First-principles data

r²SCAN+rVV10 predicts that the P21/c monoclinic phase of Hf0.5Zr0.5O2 with Al dopants at 6.25% of cation sites and charge-neutralizing O vacancies at 1.56% of sites (epitaxially strained to the (001) plane of the polar phase at -1% biaxial strain, in its own lowest-energy orientation, single Hf15Zr15Al2O63 SQS) (remark: not checked against measurements) has an energy relative to the polar o-phase (Pca2_1) film of -22.9 meV per formula unit.

scalar-relativistic LDA gives an isolated pair of neutral Na and Ba atoms (lowest electronic state found, head-on collision, by centre-of-mass energy) (remark: not checked against measurements) a classical turning point at 1 eV of 2.515 Å, a classical turning point at 3 eV of 2.115 Å, a classical turning point at 10 eV of 1.716 Å, a classical turning point at 30 eV of 1.372 Å, a classical turning point at 100 eV of 1.015 Å and a classical turning point at 300 eV of 0.766 Å.

B2GP-PLYP-D3(BJ)//ωB97X-D3(BJ) gives the gas-phase dissociative electron attachment e⁻ + Si(CH2SiMe3)(OMe)3 → Si(CH2SiMe3)(OMe)2 + OCH3⁻ (remark: not checked against measurements) a 0 K thermochemical limit for the reaction of 3.72 eV.

HSE predicts that the iron interstitial (Fe(i)) in diamond (C) (in the most stable geometry along its diffusion pathway) (remark: the same calculation in r2SCAN missed its lab check) has a relaxation volume at charge +1, Fermi level at the top of the valence band of 14.6 Å³ and an Ω_rel for q = +1 with EF at the conduction-band minimum of 15.4 Å³.